Simulation summary

When the (110) facet of AlCuNiNb in F$\bar{4}$3m, cubic (10.6 Å slab) is calculated with r2SCAN+rVV10, the work function is 4.8 eV.
When the (010) facet of GaSrP in Pnma, orthorhombic (9.1 Å slab) is calculated with PBEsol, the work function is 3.3 eV.
When the (100) facet of ordered PdGe$_{0.5}$Si$_{0.5}$ in P2$_1$, monoclinic (14.8 Å slab) is calculated with HSE03, the work function is 4.6 eV.
We ran HSE06 on a (100) film of TaRu2Ge (about 8 Å thick (on the ordered crystal's own axes)) and found that its work function is 4.6 eV.
When the (101) surface of Sr2Pd in I4/mcm (12.7 Å film) is calculated with HSE12s, the work function is 2.6 eV.
When the (001) surface of TaNb2W8 in C2/m (6.9 Å film) is calculated with vdW-DF-cx, the work function is 3.3 eV.
We ran SOGGA on the (110) facet of Ni$_4$CoFe in Pmm2, orthorhombic (4.0 Å slab) and found that its work function is 5.0 eV.
When a film with its surfaces parallel to the (0001) planes of In$_2$AgNi$_2$ (~10 Å thick, indexed on the ordered crystal's axes, outermost In replaced by Bi) is calculated with optPBE-vdW, the work function is 4.2 eV.
We ran MS1 on a free-standing 2D crystal of Ti$_2$CF$_2$ and found that its work function is 4.5 eV.
When the (0001) facet of In$_2$Se in P6$_3$/mmc, hexagonal (16.9 Å slab) is calculated with r2SCAN, the work function is 3.4 eV.
We ran HSE06 on the (100) facet of Al$_2$AuPtCa in P4/nmm, tetragonal (4.3 Å slab) and found that its work function is 3.2 eV.
When the (10$\bar{1}$0) facet of VCaGe$_3$ in P6$_3$/mmc, hexagonal (21.3 Å slab) is calculated with GAM, the work function is 3.9 eV.
We ran SCAN+rVV10 on the (001) surface of PdBiAs in P213 (9.5 Å film) and found that its work function is 4.6 eV.
When the (110) facet of Cu$_4$Rh$_3$ in I4/mmm, tetragonal (5.7 Å slab) is calculated with PBEsol, the work function is 5.0 eV.
When a film with its surfaces parallel to the (100) planes of Cu$_2$YbSi$_2$ (slab thickness of about 8 Å) is calculated with SOGGA, the work function is 4.2 eV.
When the (010) facet of GaPtLa$_2$ in P2$_1$/m, monoclinic (10.8 Å slab) is calculated with r2SCAN, the work function is 3.1 eV.
We ran LDA on the (100) facet of PdZr$_2$Ge$_2$ in P4/mbm, tetragonal (13.2 Å slab) and found that its work function is 3.4 eV.
When the (001) facet of TiHf$_2$N$_2$ in C2/m, monoclinic (11.3 Å slab) is calculated with HSE06, the work function is 3.0 eV.
We ran BEEF-vdW on the (110) surface of MgRuNiGa in F-43m (10.5 Å film) and found that its work function is 4.5 eV.
We ran mBEEF on the (100) facet of Pd$_2$La$_2$Mg$_3$ in C2/m, monoclinic (9.6 Å slab) and found that its work function is 3.0 eV.
When the (11$\bar{2}$0) facet of PdSrSb in P$\bar{6}$m2, hexagonal (11.3 Å slab) is calculated with PBEsol, the work function is 3.9 eV.
We ran r2SCAN on a free-standing 2D crystal of TiHfSe$_3$Te in Pm, monoclinic (layer count 1) (remark: doubtful) and found that its work function is 5.1 eV.
We ran r2SCAN+rVV10 on the (010) surface of HfCoSi in Pnma (5.7 Å film) and found that its work function is 4.5 eV.
When a (110) film of ScIrGa2 (about 8 Å thick (on the ordered crystal's own axes), with Hf for the outermost Sc) is calculated with LDA, the work function is 4.0 eV.
We ran HSE03 on the (100) surface of Sc5GeSe5 in C2/m (17.1 Å film) and found that its work function is 3.6 eV.
We ran r2SCAN on the (100) facet of ordered In$_{0.8}$Ga$_{0.2}$Te in Immm, orthorhombic (8.6 Å slab) and found that its work function is 4.5 eV.
When a neutral vacant sulfur site (next to 2 Mo and 1 V) in a sheet of VMoS$_4$ (36-atom simulation cell) is calculated with PBEsol, the work function is 5.8 eV.
We ran vdW-DF2 on the (110) facet of La$_2$AsTe in P4/mmm, tetragonal (15.6 Å slab) and found that its work function is 3.2 eV.
When the (101) surface of BaTiPt in P4/nmm (11.6 Å film) is calculated with HSE06, the work function is 3.0 eV.
We ran PBEsol on a film with its surfaces parallel to the (11$\bar{2}$0) planes of Ni$_2$PdPt (slab thickness of about 8 Å) and found that its work function is 4.9 eV.
When the (010) facet of WTi$_5$Ge$_2$Si$_2$ in Cmmm, orthorhombic (6.5 Å slab) is calculated with HISS, the work function is 4.0 eV.
We ran PBEsol on the (10-10) surface of Rh2Co in P-3m1 (6.8 Å film) and found that its work function is 4.9 eV.